DFT results

formula  system  theory  remark  ITS change from bulk (same loading direction, primitive cell) [%]
symmetric tilt grain boundary (10-15)[1-210] in hexagonal close-packed ruthenium  normal tension at 0 K with lateral dimensions held fixed, 60-site periodic bicrystal 2.7 Å wide at its narrowest, boundaries 12 Å apart  r²SCAN  not checked against measurements  -32.9